Calculated properties

crystal, symmetry, case, theory, calculated band gap [eV]
Ta3Al2, P4/mbm, -, vdW-DF3-opt2, 0.0
YPt4Ge, -, "(001) film, about 14 Å thick (on the ordered crystal's own axes)", DFT (r2SCAN), 0.0